{"formula": "Ba2CaCu2", "sg": "P4/mbm", "xc": "r²SCAN", "remark": "metallic, and in good metals electrons carry most of the heat", "bulk over shear modulus": 2.02, "longitudinal sound speed [km/s]": 2.84, "transverse sound speed [km/s]": 1.55, "mean sound speed [km/s]": 1.73, "Debye temperature [K]": 159, "minimum lattice thermal conductivity [W/(m K)]": 0.32}
{"formula": "C6H18I6N2Pb", "sg": "P2_1/c, No. 14", "xc": "r2SCAN+rVV10", "bulk over shear modulus": 2.65, "longitudinal sound speed [km/s]": 2.48, "transverse sound speed [km/s]": 1.24, "mean sound speed [km/s]": 1.40, "Debye temperature [K]": 166, "minimum lattice thermal conductivity [W/(m K)]": 0.44}